compound  symmetry  system  method  remark  result
Pt$_5$SbSi  P4/mmm, #123  -  LDA  -  density of states within about 0.4 eV of the Fermi energy 0.421 states/eV per atom
ordered Ba$_{0.2}$Sr$_{0.8}$  R$\bar{3}$m, #166  -  optB88-vdW  -  density of states within about 0.4 eV of the Fermi energy 1.313 states/eV per atom
CrWMo2As4I4  -  sheet  LDA  -  density of states within about 0.4 eV of the Fermi energy 0.536 states/eV per atom; degree of spin polarisation around E$_F$ 8.26 %; highest spin magnetic moment among all atomic sites 0.580 Bohr magnetons
CoNi2S4  I41/amd  Fe substituting for Co, 1 in 4  GGA-PBE  doubtful  density of states within about 0.4 eV of the Fermi energy 0.558 states/eV per atom
α-zirconium  -  -  SCAN  -  density of states within about 0.4 eV of the Fermi energy 0.988 states/eV per atom
CuPt-ordered GaAs$_{0.5}$Sb$_{0.5}$  -  selenium incorporated on the arsenic sublattice ($\mathrm{Se_{As}}$), substituted fraction x = 1/7  PBE+D3(BJ)  -  density of states within about 0.4 eV of the Fermi energy 0.115 states/eV per atom
In4NPAs2  R3m  neutral In vacancy (next to 1 N), 32-atom cell  GGA-PBEsol  -  density of states within about 0.4 eV of the Fermi energy 0.281 states/eV per atom
Mn-Fe-Ni compound MnFeNi  P3m1, #156  chromium incorporated on the iron sublattice ($\mathrm{Cr_{Fe}}$), 25% Cr-doped  GGA-PBE  -  density of states within about 0.4 eV of the Fermi energy 1.390 states/eV per atom